Task: estimate the r²SCAN+rVV10 result for the 10-cation-layer free-standing (110) slab of NaCl-type MgO (Fm-3m) (2×2 cell, with 5 HF taken up on each face per 50 Å² cell) (remark: not checked against measurements).
Answer: spacing between cation layers 1 and 2 (counted from the surface, mean of both faces) 1.614 Å, spacing between cation layers 2 and 3 (counted from the surface, mean of both faces) 1.435 Å, spacing between cation layers 3 and 4 (counted from the surface, mean of both faces) 1.502 Å, spacing between cation layers 4 and 5 (counted from the surface, mean of both faces) 1.470 Å and spacing between cation layers 5 and 6 (counted from the surface, mean of both faces) 1.489 Å

Q: What does r²SCAN+rVV10 give for a free-standing (111) film of 5 cation layers cut from polar orthorhombic (Pca21) Hf0.5Zr0.5O2 (polar axis c, Hf and Zr in alternate planes, at -3% biaxial strain, bare, faces named by its polarization as cut) (remark: this method missed its lab check; the film left that phase as it relaxed, and what it became depends on the search)?
A: The change from the bulk in the spacing between cation layers 1 and 2 (counted from the polarization's positive face) is -1.1 %, the change from the bulk in the spacing between cation layers 2 and 3 (counted from the polarization's positive face) is 1.2 %, the change from the bulk in the spacing between cation layers 3 and 4 (counted from the polarization's positive face) is 1.6 % and the change from the bulk in the spacing between cation layers 4 and 5 (counted from the polarization's positive face) is 1.0 %.

Task: estimate the optB88-vdW//r²SCAN+rVV10 result for the reaction SiMe(NMe2)3 → C7H20N3Si* + H* (by C-H scission, on the surface's metal atoms; SiMe(NMe2)3 = tris(dimethylamino)(methyl)silane) on bare TiN(100) slab (1.16 nm² cell) (remark: r2SCAN+rVV10 missed its lab check on barriers).
Answer: activation barrier (from the adsorbed state) 1.68 eV and transition-state energy (relative to the separated reactants) 0.43 eV

Q: What does rev-vdW-DF2 give for SiN(ads) on Ru(0001)?
A: The net Bader charge on the adsorbate is -0.50 e, the work function change on adsorption (one adsorbate per 1.02 nm²) is -0.07 eV and the highest harmonic wavenumber of the adsorbate is 655 cm-1.

Task: estimate the ωB97X-D3(BJ) result for gaseous CoF(CO)2⁺ (quartet, cation of: dicarbonylfluorocobalt).
Answer: zero-point energy 0.459 eV, lowest harmonic wavenumber 54 cm-1 and highest harmonic wavenumber 2363 cm-1

Task: estimate the HSE06 on r²SCAN+rVV10 geometries result for bilayer ZrSe2 stacked AbC AcB with one layer rotated in plane by 180° (under a vertical pressure of 8 GPa, sites lettered from the bottom, anions in capitals) (remark: not checked against measurements).
Answer: calculated band gap 1.2 eV

Task: estimate the rev-vdW-DF2 result for an adlayer of NO on Si-terminated Mo5Si3(110) (1.01 nm² cell) (remark: at best metastable in rev-vdW-DF2; lies above a mixture of thinner and denser layers in rev-vdW-DF2).
Answer: work function (8.0 per nm²) 6.29 eV and mean Bader charge per adsorbate (8.0 per nm²) -1.10 e

Q: What does optB88-vdW//rev-vdW-DF2 give for the reaction CCC* → C2* + C* on Si-terminated TiSi(210) (axes b < c < a) (remark: not checked against measurements; the surface itself rearranges)?
A: The reaction energy (each species adsorbed separately) is 0.73 eV.

Task: estimate the HSE06 on r²SCAN geometries result for an In atom (bonded to 5 O at 2.10 to 2.23 Å) in amorphous In-Ga-Zn oxide (In:Ga:Zn = 4:1:1) (defect-free, quenched sample 3) (remark: such values missed their lab check, which had only other elements; a learned potential made the glass).
Answer: quadrupole coupling C_Q of ¹¹⁵In 307 MHz

Q: What does RPBE on rescaled r²SCAN geometries give for a self-supporting film (orientation (0001), thickness 1.28 nm) of hexagonal WC (space group P-6m2, No. 187) (9 atomic layers, both faces W-terminated, 300 K, current along [1-100]) (remark: not checked against measurements)?
A: The ballistic conductance per width (Fermi level shifted by -0.2 eV) is 7.58 G₀/nm, the ballistic conductance per width (Fermi level shifted by -0.1 eV) is 7.24 G₀/nm, the ballistic conductance per width (Fermi level shifted by +0.1 eV) is 6.20 G₀/nm and the ballistic conductance per width (Fermi level shifted by +0.2 eV) is 5.91 G₀/nm.

Q: What does ωB97X-D3(BJ) give for gaseous BCl(OtBu) (name: (tert-butoxo)chloroboron)?
A: The B-Cl distance is 1.756 Å, the B-O distance is 1.325 Å and the Cl-B-O angle is 122 degrees.

Q: What does PW6B95-D3(BJ)//ωB97X-D3(BJ) give for H + Hf(CH3O)4 → H2 + Hf(CH3O)3(HCHO) (abstraction, gas phase) (remark: the same calculation in ωB97M-V missed its lab check on transition metals' reaction enthalpies)?
A: The reaction enthalpy at 298 K is -43.4 kJ/mol.

Q: What does r²SCAN ΔSCF on r²SCAN+rVV10 geometries give for a surface Si atom (bonded to 4 Ti, and to Ta of the adsorbate; 0.1 Å above the adsorbate-free surface's top heavy atom) beside reacted Ta(NMe2)5 (split into C8H24N4Ta (on Si and Ti) and C2H6N (on Ti)) on pristine (001) facet of C54-type TiSi2 (coverage 0.64 per nm²) (remark: its lab check passed, but had no case like this; the thin slab distorts; the surface is metastable, as it has a lower form; other products may be lower)?
A: The core-level Si 2p3/2 binding energy (from the Fermi level, calibrated to one measured line) is 99.05 eV, the core-level Si 2p3/2 binding-energy shift (relative to the substrate's own line) is 0.08 eV, the initial-state part of the Si 2p3/2 shift (relative to the substrate's own line) is 0.15 eV and the final-state (screening) part of the Si 2p3/2 shift (relative to the substrate's own line) is -0.07 eV.

Task: estimate the DFT-PBEsol result for Vac_Al-mediated Sn_Al diffusion in cubic Al (space group Fm-3m, No. 225) (path: the lowest for long-range travel) (remark: this method missed its lab check).
Answer: migration barrier at a hydrostatic volume change of -1.5% 0.743 eV, migration barrier at a hydrostatic volume change of +1.5% 0.685 eV, migration barrier at -2% biaxial strain in the (111) plane in the most favourable orientation 0.758 eV, migration barrier at +2% biaxial strain in the (111) plane in the most favourable orientation 0.683 eV, migration barrier at -1% strain under uniaxial stress along [100] in the most favourable orientation 0.694 eV and migration barrier at +1% strain under uniaxial stress along [100] in the most favourable orientation 0.677 eV

Task: estimate the r²SCAN+rVV10//rev-vdW-DF2 result for the elementary step *SiCl2OC(CH3)(CHC(CH3)(O)) → *SiClOC(CH3)(CHC(CH3)(O)) + *Cl over Ru/Si-terminated RuSi(110) (CsCl type) (remark: not checked against measurements).
Answer: reaction energy (each species adsorbed separately) 0.64 eV

Task: estimate the LAK ΔSCF on r²SCAN geometries result for an O atom (neighbours Ga at 1.90 Å (which has 5 O), Zn at 2.03 Å (5 O), In at 2.08 Å (4 O); 2.6 Å from the defect) at an O vacancy holding one H (charge +1; as H on metal; the missing O was bonded to 2 In, 1 Ga and 1 Zn; nearest metals In at 2.0 Å, Zn at 2.1 Å, Ga at 2.2 Å, In at 2.8 Å and Zn at 3.2 Å) in amorphous InGaZnO4 (remark: not checked against measurements; a learned potential made the glass; without the cell's charged background, about 0.2 eV higher per unit of positive charge).
Answer: core-level O 1s binding-energy shift (relative to its element's mean in the defect-free film) -0.19 eV